Computed values

LuScS2Br2, neutral Lu-on-Sc antisite in a sheet, 36-atom cell
functional: hybrid DFT (HSE06)
E_vac − E_VBM: 7.44 eV

hexagonal Zr-Ti-Al compound Zr2TiAl3 in P6_3/mmc, (10-10) surface, 14.0 Å slab
functional: HSE03
theoretical bandgap: 0.00 eV

tetragonal indium gallium aluminum nitride InGa2Al2N5 in I4mm, (110) surface, 6.4 Å slab
functional: DFT (PBEsol)
EA: 4.25 eV

monoclinic Ti10B5CSi4 in Pm
functional: r2SCAN+D3(BJ)-ATM
density of states within about 0.4 eV of the Fermi energy: 0.437 states/eV per atom

Ta2NbRu3GeSi2 in Amm2
functional: optB88-vdW
remark: doubtful: it includes the strain energy of another functional's geometry
formation energy from the elements: -0.46 eV per atom

Heusler LiNi2Ge, Co incorporated on the Ni sublattice, 1 out of 16
functional: r2SCAN+rVV10
density of states within about 0.4 eV of the Fermi energy: 0.572 states/eV per atom

monoclinic CuGe2P3 in Cc, (010) surface, 11.3 Å slab
functional: GAM
remark: doubtful: it includes the strain energy of another functional's geometry
E_surf: 0.66 J/m^2

trigonal barium tantalum rhodium oxide BaTaRhO6 in P312, Cl incorporated on the O sublattice, doped with 16.7% chlorine
functional: AM05
theoretical largest energy gap near the Fermi level: 1.209 eV
theoretical gap between the highest occupied and lowest unoccupied levels: 0.000 eV

Mg4ZnIn5 in P4/mmm, (110) surface, 8.9 Å film
functional: hybrid DFT (HSE06)
theoretical bandgap: 0.00 eV

Ta3AlC2 in P63/mmc, Hf substituting for Ta (3-fold site), 16.7% Hf
functional: hybrid DFT (HSE06)
density of states within about 0.4 eV of the Fermi energy: 0.231 states/eV per atom

Au3Cu2Ge in P4/mmm, Sb substituting for Ge, 1 in 4
functional: hybrid DFT (HSE06)
remark: doubtful
energy of substitution: -0.02 eV

orthorhombic BaH2TeO2F4 in Pmn2_1
functional: SevenNet-0 (machine-learned potential)
G_Hill: 17.65 GPa
isotropic Young's modulus in the Voigt–Reuss–Hill (VRH) scheme: 45.63 GPa
polycrystalline Poisson's ratio ν (Hill average): 0.293
polycrystalline longitudinal sound velocity: 3.697 km/s
vt (polycrystal): 2.001 km/s
θD from the mean sound velocity: 275.0 K

trigonal WTi2SiC4 in P3m1, (11-20) surface, 4.8 Å slab
functional: SOGGA
E_vac − E_VBM: 4.15 eV

orthorhombic Ba-Mg-Au-Ga compound BaMgAuGa2 in Imm2, (100) surface, 11.1 Å slab
functional: MS2
density of states within about 0.2 eV of the Fermi energy: 0.674 states/eV per atom

monoclinic Rh-Pt-Ga compound Rh6PtGa in C2/m, neutral Pt antisite on the Rh site (next to 3 Ga, 1 Pt and 8 Rh), 32-atom host supercell, chemical potentials taken from the elemental phases
functional: DFT (PBEsol)
defect formation energy: -0.03 eV

Sn2Ge3S2Se3 in Cm, neutral Ge-on-Se antisite (site 3 of 3), 30-atom cell, from the pure elements
functional: DFT (LDA)
remark: doubtful: it includes the strain energy of another functional's geometry
defect formation energy: 1.60 eV

cubic Zr-Fe-Co compound ZrFeCo4 in F-43m, neutral Fe antisite on the Co site, 24 atoms/cell
functional: DFT (r2SCAN)
mean radial shift ⟨Δr⟩ of the defect's first neighbours (negative if inward): -0.002 Å
maximum displacement of a host atom from its unrelaxed position: 0.027 Å

rhombohedral potassium azide in R-3m, (11-20) surface, 10.3 Å slab
functional: N12-SX
theoretical direct band gap: 4.550 eV

IrNiCuAl in F-43m
functional: BEEF-vdW
density of states within about 0.2 eV of the Fermi energy: 0.456 states/eV per atom
average Fermi velocity: 4.445 10⁵ m/s

Ni2Ag2In5Bi in P3m1, (11-20) surface, 6.8 Å film
functional: HISS
theoretical bandgap: 0.00 eV

Ag-Sn compound Ag3Sn, (0001)-oriented film, ~7 Å thick
functional: DFT (LDA)
E_vac − EF: 4.80 eV

tetragonal titanium cobalt germanide TiCoGe2 in P4/nmm, (100) surface, 7.4 Å slab
functional: hybrid DFT (HSE06)
remark: doubtful: it includes the strain energy of another functional's geometry
E_surf: 1.82 J/m^2

Ru5Pt4 in I4/mmm, (001) surface, 3.8 Å film
functional: DFT (r2SCAN)
theoretical bandgap: 0.00 eV

hexagonal tantalum tungsten molybdenum phosphide TaW2MoP4 in P-6m2, (11-20) surface, 6.5 Å slab
functional: HISS
density of states within about 0.2 eV of the Fermi energy: 0.505 states/eV per atom